Simulation summary

PBEsol gives Cd2SnGeP4 (space group C2) a lattice constant a of 8.207 Å, a lattice constant b of 11.21 Å, a lattice constant c of 5.805 Å, a density of 4.749 g/cm³ and a mean distance to the nearest neighbour of 2.413 Å.
PBEsol gives Pd2Co3Ni2 (space group R3m, #160) ((11-20)-plane biaxial strain: -3%) a lattice constant a of 2.534 Å, a lattice constant c of 42.02 Å, a density of 10.52 g/cm³, a mean distance to the nearest neighbour of 2.416 Å, a shortest distance from Co to its first shell of neighbours of 2.355 Å and a longest distance from Co to its first shell of neighbours of 2.645 Å.